crystal	space group	case	theory	result	measured
Co2AlGe2	P-3m1	+1% biaxial strain in the (0001) plane	DFT-HSE06	lowest zone-center optical phonon frequency (negative if imaginary) 142.7 1/cm	-
BeS	P4_2/mnm, tetragonal	-	QSGW	computed E_gap 5.16 eV	BeS (F-43m): band gap = 5.5 eV